Simulation summary

compound; space group; system; theory; DOS within ~0.4 eV of E_F [states/eV per atom]
WTa2Zr2C5; No. 8; -; GGA-PBEsol; 0.299
Ti6N2O; No. 162; neutral vacant titanium site, periodic cell with 27 atoms; GGA-PBEsol; 0.764
Ta4CuGa; P4/mcc; W substituting for Ta, 1 in 16; GAM; 0.729
CSi3; Pmmn; -; HSE06 hybrid DFT; 0.030
TaWSSe3; P3m1; neutral W vacancy (next to 6 Se), 36-atom cell; r2SCAN meta-GGA; 0.549
AgSbH6; No. 225; -; rSCAN; 0.128
MoPt2-type Pt2W; -; zinc substituting for platinum, substitution level 1/18; HSE06 hybrid DFT; 0.401
Pt3SSe2Te3; No. 8; -; DFT-LDA; 0.332
Ag5PdBa6; No. 65; -; r2SCAN meta-GGA; 0.766
WNbS3Se; No. 6; neutral vacant selenium site, periodic cell with 36 atoms; r2SCAN+D3(BJ)+SOC; 0.338
SnNbS3Se; No. 156; antimony substituting for tin (next to 6 S), substitution level 1/6; rVV10; 0.450
SrPt2GaAl; I-4m2; Co substituting for Pt, 1 in 10; GGA-PBEsol; 0.509
MnP-type NiGe; -; (0 1 0)-oriented surface, film 6.9 angstroms in thickness; GGA-PBEsol; 0.531
Rh3Ta4; No. 191; neutral vacant rhodium site, periodic cell with 28 atoms; OFR2; 0.793
NiMg; No. 194; -; DFT-LDA; 0.728
Ti3NbMn4; Pmmm; V substituting for Ti (14-fold site), 1 in 12; r2SCAN+SOC; 0.962